We ran r2SCAN + harmonic transition-state theory on a Si dangling bond (backed by three Si, a centre of the Pb family) near the interface of Si(110) with a SiO2 interlayer beneath HfO2 (0.8 Å into the Si from interface 4, the lower (110) face of Si against SiO2, total charge 0, reaction: Si• + H2 → Si-H + H) (remark: one path at one site in one model; the released atom ends up bonded, not free; only H's modes are counted; no tunnelling; the same calculation in HSE06 missed its lab check) and found that its kinetic isotope effect on the forward rate, hydrogen over deuterium (at 125 °C) is 4.2, its kinetic isotope effect on the forward rate, hydrogen over deuterium (at 400 °C) is 2.8, its kinetic isotope effect on the reverse rate, hydrogen over deuterium (at 125 °C) is 4.4 and its kinetic isotope effect on the reverse rate, hydrogen over deuterium (at 400 °C) is 2.4.

We ran r2SCAN + harmonic transition-state theory on oxygen vacancy near the HfO2/Si(001) interface (1.1 Å into the amorphous HfO2 from interface 1, the upper (001) face of Si against HfO2, total charge 0, reaction: the O vacancy + H2 → 2 H on its cations) (remark: one path at one site in one model; the bonds that change differ from those named; more than one step, with one saddle converged; the reactants have a lower arrangement; only H's modes are counted; no tunnelling; not checked against measurements) and found that its kinetic isotope effect on the forward rate, hydrogen over deuterium (at 125 °C) is 2.6 and its kinetic isotope effect on the forward rate, hydrogen over deuterium (at 400 °C) is 2.2.